Simulation summary

Cs2 F6 K1 Mn1 (I4/mmm, No. 139); r2SCAN+U; average volume per atom: 18.5 Å³ per atom